Computed values

## β-Si₃N₄ (0001) with surface densities of 6.0 nm⁻² for NH₂ and 6.0 nm⁻² for NH, C atom (in a molecule with no bond to the surface; bonded to H and 2 C; one of 5 alike) of intact adsorbed SiPh(OMe)3, surface concentration Γ = 0.67 nm⁻²
PBEsol ΔSCF on r2SCAN+rVV10 geometries results
remark: not checked against measurements; less sure, as electrons probably drifted into a level that the hole pulls down
core-level C 1s binding-energy shift (relative to C bonded to H and 2 C in gaseous SiPh(OMe)3, a mean over 5 such atoms): -0.78 eV

## a-SiO₂ (4.1 OH/nm²), C atom (in a molecule with no bond to the surface; bonded to 3 H and C; one of 2 alike) of intact adsorbed iPrOH, surface concentration Γ = 0.69 nm⁻²
HSE06 ΔSCF on r2SCAN+rVV10 geometries results
remark: not checked against measurements; one small patch, and a learned potential made the glass; the surface is metastable, as it has a lower form
core-level C 1s binding-energy shift (relative to C bonded to 3 H and C in gaseous iPrOH, a mean over 2 such atoms): -0.53 eV